{"formula": "regular C-C bond site near the 4H-SiC/SiO2 interface (polar (0001)/(000-1) faces, model 4)", "case": "1.1 Å into the 4H-SiC from interface 1, the Si face, (0001), of 4H-SiC against SiO2", "xc": "TASK", "remark": "one site in one model; shallow levels aren't counted", "stable charge state q for all Fermi levels in the 4H-SiC gap [e]": 0.00}